{"compound": "H-transfer step from adsorbed CH₃NHCH₂ to the Ru(101̄1) surface, CH₃NHCH₂* → CH₃NHCH* + H*", "method": "harmonic transition-state theory on optB88-vdW//rev-vdW-DF2", "remark": "the same calculation in rev-vdW-DF2 missed its lab check on barriers", "log10(k_1/s⁻¹), forward step, T = 200 °C": 9.9, "log10(k_1/s⁻¹), forward step, T = 300 °C": 10.5, "log10(k_1/s⁻¹), forward step, T = 400 °C": 10.9, "log10 of the backward rate constant in site⁻¹ s⁻¹ at 300 °C and unit coverages": 7.0}